First-principles data

F interstitial in 1:3:6 (In:Ga:Zn) amorphous In-Ga-Zn oxide, site of a twofold-coordinated fluoride anion at charge -1, F–Zn distances of 1.98 and 1.98 Å, Fermi energy at the conduction band edge, with respect to ½F2 by DFT-r2SCAN (remark: a learned potential made the glass; not checked against measurements; one site in one model) → formation energy (charge -1) -3.22 eV
aqueous conversion of [Co(C3H6NO2)(H2O)4]⁺ (octahedral, quartet, ligand bound by 1 amine N and 1 carboxyl O) to [Co(C3H6NO2)(H2O)3]⁺ (trigonal bipyramidal, quartet, ligand bound by 1 amine N and 1 carboxyl O), balanced by liquid water; ligand, in any protonation state: β-alaninate by r2SCAN-D4/SMD//B3LYP-D4 with no outer waters (remark: not checked against measurements) → standard Gibbs energy change at 25 °C 16.5 kJ/mol
reaction TiCl2(NH3)(g) → TiCl2(g) + NH3(g) by ωB97M-V//ωB97X-D3(BJ) (remark: not checked against measurements) → bond dissociation energy at 0 K 1.26 eV
Ti-substituted Pca2₁ Hf0.5Zr0.5O2, 6.25% of cation sites, (111) film, -3% epitaxial strain, one Hf15Zr15Ti2O64 SQS supercell by r2SCAN+rVV10 (remark: not checked against measurements) → mean static permittivity (at fixed strain) 23.0, static permittivity normal to the film (at fixed strain) 25.2, mean optical permittivity 5.05, static permittivity along the long axis a (at fixed strain) 19.9, static permittivity along b (at fixed strain) 24.0, static permittivity along the polar axis c (at fixed strain) 25.0
bare W(110), C atom (bonded to 3 H and S) of intact adsorbed MeSH, coverage 0.88 per nm² by PBEsol ΔSCF on r2SCAN+rVV10 geometries (remark: its lab check passed, but had no case like this; at best metastable, as a reacted form is lower) → core-level C 1s binding energy (from the Fermi level, calibrated to one measured line) 284.98 eV
a-In–Ga–Zn–O with cation ratio In:Ga:Zn = 2:2:1, O atom (bonded to 1 In and 2 Ga; 2.82 Å from the defect) at interstitial H (charge -1; as a hydroxyl; nearest metals Ga at 2.3 Å, In at 2.6 Å, In at 2.7 Å, Ga at 2.7 Å and In at 2.9 Å) by DFT-r2SCAN (remark: not checked against measurements; a learned potential made the glass; the structure isn't a minimum in HSE06; metals trap two of the electrons, and in HSE06 such forms are almost never as stable as charge +1; without the cell's charged background, about 0.2 eV higher per unit of positive charge; with the core hole its sign may differ) → initial-state O 1s binding-energy shift (relative to its element's mean in the defect-free film) 0.05 eV, initial-state O 1s binding-energy shift (relative to the same atom without the defect) -0.08 eV
wurtzite Al0.75Sc0.25N with 4.17% of the anions replaced by As, fully relaxed, single Al36Sc12N46As2 SQS, single domain by DFT-PBEsol (remark: not checked against measurements) → piezoelectric constant e33 2.10 C/m², piezoelectric constant e31 -0.65 C/m², piezoelectric constant e15 -0.27 C/m², piezoelectric constant e31,f of a clamped film -1.65 C/m²
third intermediate in the aqueous cleavage of the Si-N bond of Si(OH)3-NH2 (a cluster model of silicon nitride) by OH⁻, 4 further explicit waters, etchant at 1 mol/L, associative path; at this point: adduct by ωB97M-V/SMD//B3LYP-D4 → Si-N Wiberg bond order (bond to the leaving group) 0.35, intrinsic atomic orbital charge on the central Si 1.82 e, intrinsic atomic orbital charge on the leaving N -0.76 e
isolated neutral Cu–Xe diatomic system, zero of energy at infinitely separated atoms, lowest electronic state obtained by scalar-relativistic ωB97M-V (remark: not checked against measurements) → interaction energy (0.3 Å apart) 9463.3 eV, interaction energy (0.35 Å apart) 6364.4 eV, interaction energy (0.4 Å apart) 4478.7 eV, interaction energy (0.45 Å apart) 3169.7 eV, interaction energy (0.5 Å apart) 2263.6 eV, interaction energy (0.6 Å apart) 1242.4 eV
N(CH3)2(a) + CH3OH(a) → HN(CH3)2(a) + CH3O(a) on a Mo(321) surface by harmonic transition-state theory on r2SCAN+rVV10//rev-vdW-DF2 (remark: the same calculation in rev-vdW-DF2 missed its lab check on barriers) → log10 of the forward rate constant in s⁻¹ (200 °C, per site at unit coverages) 6.6, log10 of the forward rate constant in s⁻¹ (300 °C, per site at unit coverages) 7.7, log10 of the forward rate constant in s⁻¹ (400 °C, per site at unit coverages) 8.4, log10 of the backward rate constant in s⁻¹ (300 °C, per site at unit coverages) 3.2
amorphous In-Zn oxide (In:Zn = 5:1), In atom (neighbours O at 2.14, 2.19, 2.19, 2.19, 2.25 and 2.27 Å; nearest metal In at 3.21 Å; 4.84 Å from the defect) at an O vacancy (charge +1; the missing O was bonded to 4 In; nearest metals In at 1.9 Å, In at 2.1 Å, In at 2.4 Å, In at 2.9 Å and In at 3.7 Å) by LAK on r2SCAN geometries (remark: a learned potential made the glass; it may ionize in a larger cell; this form is never the stable one in HSE06) → net s spin on the atom (in its PAW sphere) 0.003 electrons, net p spin on the atom (in its PAW sphere) 0.001 electrons, net d spin on the atom (in its PAW sphere) 0.000 electrons
Cu2O(100) with 5.6 bridging OH/nm² (model of native copper oxide), reaction Ru(EtCp)(NC4H4) → Ru(NC4H4)* + EtCp* (Ru(EtCp)(NC4H4) = (ethylcyclopentadienyl)(pyrrolyl)ruthenium), 1.43 nm² periodic slab model by HSE06-D3(BJ)//r2SCAN+rVV10 (remark: not checked against measurements) → reaction energy (from the separated reactants to the adsorbed products) 1.41 eV